TiMnTe$_{4}$ (space group No. 164), under an applied pressure of 0.5 GPa by LDA -> near-Fermi-level density of states (DOS, window half-width ≈ 0.2 eV) 0.659 states/eV per atom, DOS spin polarization near E$_{F}$ -26.12 %, maximum local spin moment 2.817 Bohr magnetons